Simulation summary

| Compound | Space group | Functional | Formation energy [eV per atom] |
|---|---|---|---|
| trigonal BSF | P3m1 | rev-vdW-DF2 | -1.52 |
| tetragonal SrMnGe | P4/nmm | DFT-PBE | -0.34 |
| CsZnAlTe3 | C2221 | DFT-PBE | -0.67 |
| FeTa2O6 | Immm | DFT-PBE | -2.37 |
| hexagonal GeH3AsO6 | P63 | DFT-r2SCAN | -1.28 |
| monoclinic LiTlCl4 | C2/m | r2SCAN+rVV10 | -1.33 |
| cubic CsK2Bi | Fm-3m | r2SCAN+rVV10 | -0.55 |
| triclinic AtIBr | P-1 | r2SCAN+rVV10 | -0.04 |
| hexagonal LiZnSb | P63mc | r2SCANh | -0.48 |
| tetragonal SrLa2Sc2O7 | I4/mmm | PBE0 | -3.51 |
| Ra2PbFeO6 | P4mm | DFT-r2SCAN | -1.96 |
| trigonal Cs2PoCl6 | P-3m1 | r2SCAN+rVV10 | -1.70 |